Calculated properties

formula, space group, system, theory, remark, result
Ba2Mg6In intermetallic, C2/m, -, PBEsol, without LO-TO splitting, top zone-centre optical mode 259 cm-1
SrZnO2 (strontium zinc oxide), Pnma, "(100)-oriented surface, 5.8 Å film", HSE06, -, average nearest-neighbour interatomic distance 2.002 Å; film thickness measured between the outermost atomic centers 6.352 Å; shortest interatomic distance 1.796 Å